First-principles data

r²SCAN predicts that Cu2SiO4 (space group I-42d) (+0.8% biaxial strain in the (001) plane) has a lowest zone-center optical phonon frequency (negative if imaginary) of -57.63 cm⁻¹.
optB88-vdW predicts that rock-salt InN (space group Fm-3m) (+1.5% uniaxial strain along [110]) has a lowest zone-center optical phonon frequency (negative if imaginary) of 233.8 cm⁻¹.
HSE06 gives A15 V3Ir (+3.6% biaxial strain in the (111) plane, other dimensions held) a lowest zone-center optical phonon frequency (negative if imaginary) of 133.0 cm⁻¹.
rev-vdW-DF2 gives CdSnSSe (space group P-6m2) a lowest zone-center optical phonon frequency (negative if imaginary) of 28.74 cm⁻¹.
r²SCAN gives KHCl2 (space group R-3m) a lowest zone-center optical phonon frequency (negative if imaginary) of 84.82 cm⁻¹, a mean high-frequency relative permittivity of 2.063, an orientationally averaged refractive index in the long-wavelength limit of 1.437 and an optical anisotropy Δn (n_e − n_o) of 0.178.
PBEsol gives Mg2Y3Sc (space group No. 123) (-3% uniaxial strain along [100]) a lowest zone-center optical phonon frequency (negative if imaginary) of 66.40 cm⁻¹.
PBEsol gives Hf4ZnCu (space group No. 123) a lowest zone-center optical phonon frequency (negative if imaginary) of 59.09 cm⁻¹, a ρ_ph(300 K) in the ab plane of 40.24 μΩ-cm, a 300 K lattice-scattering resistivity along c of 68.73 μΩ-cm, an e-ph coupling constant of 0.519 and a mean free path l_e of conduction electrons at 300 K of 3.261 nm.
PBEsol gives Cs2YbCl4 (space group I4/mmm) (at 4.5 GPa) a lowest zone-center optical phonon frequency (negative if imaginary) of 47.34 cm⁻¹.
HSE06 gives Ba2La4SO7 (space group No. 160) (+1.5% biaxial strain in the (0001) plane) a lowest zone-center optical phonon frequency (negative if imaginary) of 54.14 cm⁻¹.
PET-OMat-S (machine-learned potential) predicts that Ca2RhPt3 (space group No. 166) has a lowest zone-center optical phonon frequency (negative if imaginary) of 78.27 cm⁻¹.
r2SCAN+D3(BJ) gives BiSb3STe5 (space group No. 6) (+2.4% uniaxial strain along [001], other dimensions held) a lowest zone-center optical phonon frequency (negative if imaginary) of 33.04 cm⁻¹.
PET-OMat-S (machine-learned potential) gives Mo4N3 (space group I4/mmm) a lowest zone-center optical phonon frequency (negative if imaginary) of -220.1 cm⁻¹.
WC predicts that RhSn2 (space group No. 140) has a lowest zone-center optical phonon frequency (negative if imaginary) of 86.48 cm⁻¹.
PBEsol predicts that ordered AlAs0.5Sb0.5 (space group No. 160) has a lowest zone-center optical phonon frequency (negative if imaginary) of 56.68 cm⁻¹.
PBEsol gives Hf2GaN (space group P63/mmc) (+1% uniaxial strain along [1-100]) a lowest zone-center optical phonon frequency (negative if imaginary) of 57.58 cm⁻¹.
r2SCAN+D3(BJ) predicts that gamma-nitrogen (N) has a lowest zone-center optical phonon frequency (negative if imaginary) of 40.68 cm⁻¹.
PBEsol predicts that Ruddlesden–Popper Sr3Ti2O7 (space group No. 139) has a lowest zone-center optical phonon frequency (negative if imaginary) of 82.77 cm⁻¹, an average lattice thermal conductivity at 300 K of 4.290 W m⁻¹ K⁻¹, a lattice thermal conductivity perpendicular to the c axis at 300 K of 5.121 W m⁻¹ K⁻¹, a c-axis phonon thermal conductivity κ_ph at T = 300 K of 2.628 W m⁻¹ K⁻¹ and an average κ_L at 300 K (isotopically pure) of 4.299 W m⁻¹ K⁻¹.
CHGNet 0.3.0 (machine-learned potential) predicts that Pb2MgSnSe4 (space group P2/m) (+0.75% uniaxial strain along [010]) has a lowest zone-center optical phonon frequency (negative if imaginary) of 19.03 cm⁻¹.
r²SCAN predicts that Ag2O3 (space group Fdd2) (-3% biaxial strain in the (100) plane, other dimensions held) has a lowest zone-center optical phonon frequency (negative if imaginary) of 108.7 cm⁻¹.
HSE12s predicts that Hf2VAu (space group P4/mmm) has a lowest zone-center optical phonon frequency (negative if imaginary) of 87.25 cm⁻¹.
PET-OMAD-S (machine-learned potential) predicts that ordered BeSnP0.5As1.5 (space group No. 5) (+1.5% biaxial strain in the (001) plane) has a lowest zone-center optical phonon frequency (negative if imaginary) of 81.98 cm⁻¹.
r²SCAN gives VTl2F4 (space group No. 139) (+1.6% biaxial strain in the (001) plane) a lowest zone-center optical phonon frequency (negative if imaginary) of 32.34 cm⁻¹.
r²SCAN gives ordered Cd0.5Hg0.25Mg0.25Se (space group No. 25) a lowest zone-center optical phonon frequency (negative if imaginary) of 24.52 cm⁻¹.
PBEsol predicts that BaCaSn3O8 (space group Cm) has a lowest zone-center optical phonon frequency (negative if imaginary) of 100.6 cm⁻¹, a mean high-frequency relative permittivity of 3.851 and an orientationally averaged refractive index in the long-wavelength limit of 1.962.
WC predicts that hexagonal magnesium diboride (+1.5% shear strain between [1-100] and [11-20]) has a lowest zone-center optical phonon frequency (negative if imaginary) of 349.9 cm⁻¹.
r²SCAN gives AgHg2AlS4 (space group I-42m) a lowest zone-center optical phonon frequency (negative if imaginary) of 25.30 cm⁻¹.
r²SCAN gives ordered Ba0.5Ca0.5ZnGe (space group No. 164) a lowest zone-center optical phonon frequency (negative if imaginary) of 75.26 cm⁻¹.
PBEsol predicts that Ta3Pd2 (space group No. 139) (+2% biaxial strain in the (001) plane) has a lowest zone-center optical phonon frequency (negative if imaginary) of 97.84 cm⁻¹.
r²SCAN gives Cs4OBrI (space group I4mm) a lowest zone-center optical phonon frequency (negative if imaginary) of 19.27 cm⁻¹.
PET-OMat-S (machine-learned potential) gives GdCuO2 (space group No. 194) a lowest zone-center optical phonon frequency (negative if imaginary) of 39.75 cm⁻¹.
EAM (force field) predicts that MoCu4 (space group R-3m) (on the lattice of MoPd4) has a lowest zone-center optical phonon frequency (negative if imaginary) of 32.89 cm⁻¹.
r²SCAN gives Ti4ZnInN2 (space group P-6m2) (-3% uniaxial strain along [1-100], other dimensions held) a lowest zone-center optical phonon frequency (negative if imaginary) of 80.74 cm⁻¹.